First-principles data

At the r2SCAN+U level, PdCoRb2F6 [P4/mmm, no. 123] shows a crystal density of 5.00 g/cm³. According to GGA-PBEsol, NaCl-type thorium monoarsenide has a crystal density of 9.71 g/cm³ and a D(E_F) of 0.66 per eV per atom. At the r2SCAN meta-GGA level, ZnMo2N [P-3m1, no. 164] shows a crystal density of 8.93 g/cm³, a cohesive energy of 4.62 eV/atom and a D(E_F) of 0.438 per eV per atom. According to r2SCAN meta-GGA, Be2Pd2Rh [I4/mmm, no. 139] has a crystal density of 9.50 g/cm³, a cohesive energy of 4.78 eV/atom and a D(E_F) of 0.504 per eV per atom.